DFT results

[r2SCAN+D3(BJ)] Bi3SbS2TeSe3 (space group Cm), sheet, 2 layers: cleavage energy E_cl = 0.3 J m⁻²
[r2SCAN+D4] BaMg2Bi2 (space group P-3m1, #164), neutral vacancy on the Bi sublattice (V_{Bi}), under +1.5% of biaxial strain in the (0001) plane, 30-atom cell: computed width of the largest electronic gap close to E_F = 0.793 eV, computed gap between the highest occupied and lowest unoccupied levels = 0.000 eV
[GGA-PBE] Al2PAs (space group R3m): harmonic mean of the directional hole effective masses = 0.306 m_0, VRH shear modulus G = 43.31 GPa, modulus of elasticity (Hill average) = 108.9 GPa, stiffness matrix element C11 = 140.4 GPa, stiffness matrix element C12 = 46.06 GPa
[MS2] ordered PtS0.8Se1.2 (space group P1, #1), neutral vacancy on the Pt sublattice (V_{Pt}) (site 2 of 5), 30-atom cell: N(E) within ~0.4 eV of E_F = 0.303 states/eV per atom
[PBE+rVV10L] Sc5InN6 (space group P2/m, #10): computed width of the largest electronic gap close to E_F = 0.514 eV, computed gap between the highest occupied and lowest unoccupied levels = 0.514 eV
[r²SCAN] spinel nickel germanate (remark: doubtful): largest local magnetic moment (spin contribution) = 1.653 μ_B; vs experiment: ordered moment = 2.2 μB (cubic, for Ni, 4.2 K)
[r2SCAN+SOC] thorium dodecaboride(001) surface (space group Fm-3m, #225), 7.6 Å film (remark: doubtful: the average over energy may be far from the value at the Fermi level itself, and can even change the other way): N(E) within ~0.2 eV of E_F = 0.374 states/eV per atom
[PBE+D3(BJ)] TiSnS2Se2 (space group Pm), sheet, 1 layer: cleavage energy E_cl = 0.4 J m⁻²
[LDA] Sn2GeS2Se4, neutral S vacancy (next to 2 Ge and 1 Sn) in a sheet, 27-atom cell, from the pure elements (remark: doubtful: it includes the strain energy of another functional's geometry): formation energy E_f = 0.9 eV
[GGA-PBE] PbSi2Ge3 (space group P3m1, #156), As replacing Ge (As_{Ge}) (next to 1 Pb and 3 Si), under +0.75% of biaxial strain in the (0001) plane ({111} on the underlying cubic axes), 1 in 12: cell parameter a = 4.157 Å, length of lattice vector c = 10.32 Å, avg. dopant–NN distance (4 neighbors) = 2.632 Å, ΔV_atom/V_atom = 0.235 %
[HSE] CuPt-ordered InGaSb2 (space group R3m), (11-20) surface, 6.8 Å film: electron affinity = 4.3 eV
[GGA-PBE] HfSSe (space group P3m1, #156), Zr replacing Hf (Zr_{Hf}), 1 in 9: computed width of the largest electronic gap close to E_F = 0.571 eV, computed gap between the highest occupied and lowest unoccupied levels = 0.571 eV
[SevenNet-0 (machine-learned potential)] Au2In2SnSb (space group Pmm2, #25), Pb replacing In (Pb_{In}) (site 1 of 4), 1 in 8: substitution energy E_sub = 0.2 eV
[PET-OMAD-S (machine-learned potential)] AlSnN2Br (space group I-4m2, #119): stiffness matrix element C44 = 61.09 GPa, Poisson's ratio from the Hill-averaged bulk and shear moduli = 0.281, polycrystalline longitudinal sound velocity = 6.043 km/s, polycrystalline shear wave velocity = 3.334 km/s, elastic-constant Debye temperature T_D = 443.4 K
[LDA] ordered Si0.5Ge0.5(11-20) surface (space group P3m1, #156), 8.0 Å film, hydrogen-capped: ionization potential (IP) = 4.7 eV
[GGA-PBEsol] PtAu(10-10) surface (space group R-3m, #166), 5.7 Å film: work function φ = 5.6 eV
[PET-OMat-S (machine-learned potential)] wurtzite InP (space group P63mc), (10-10) surface, 10.7 Å film: E_surf = 0.5 J m⁻²; vs experiment: InP (F-43m): surface energy = 0.86 J/m² ((110) face, fracture surface energy)
[GGA-PBE] InGaSe3(11-20) surface (space group R3c, #161), 3.4 Å film: mean nearest-neighbour (NN) spacing = 2.454 Å, film thickness measured between the outermost atomic centers = 4.122 Å, min. internuclear distance = 2.383 Å
[PET-OMat-S+D3(BJ) (machine-learned potential)] ordered Sc0.75Al0.25N(11-20) surface (space group R-3m, #166), 6.3 Å film: E_surf = 3.0 J m⁻²
[GGA-PBE] monoclinic hafnium oxide(001) surface (space group P21/c, #14), 7.8 Å film (remark: doubtful: it includes the strain energy of another functional's geometry): E_surf = 1.4 J m⁻²
[GGA-PBEsol] ordered Mg0.8Zn0.2O(010) surface (space group Immm, #71), 6.3 Å film: ionization potential (IP) = 4.9 eV
[r2SCAN+rVV10] ordered CdS0.25Se0.75 (space group P3m1, #156), neutral native S interstitial (S_{i}), 32-atom cell, from the pure elements (remark: doubtful: it includes the strain energy of another functional's geometry): formation energy E_f = 1.1 eV
[GGA-PBEsol] Si2CGe (space group Cm), neutral Ge vacancy (site 2 of 3), 24-atom cell, from the pure elements: formation energy E_f = 0.3 eV
[rev-vdW-DF2] RuIr(11-20) surface (space group R-3m, #166), 6.7 Å film: work function φ = 4.8 eV